{"compound": "Sn_Ga defect near the interface between amorphous Al2O3 and the amorphous InGaZnO4 beneath it", "system": "depth in a-InGaZnO4 = 2.5 Å, relative to interface 2", "method": "r2SCAN", "remark": "one site in one model; shallow levels aren't counted", "stable charge state across the a-InGaZnO4 band gap [e]": 1}
{"compound": "Sn_Ga near the interface of an a-SiO2 layer on a-InGaZnO4 (model #2)", "system": "6.3 Å from interface 1 in a-InGaZnO4, coordinated by 4 O", "method": "r2SCAN", "remark": "one site in one model; shallow levels aren't counted", "stable charge state across the a-InGaZnO4 band gap [e]": 1}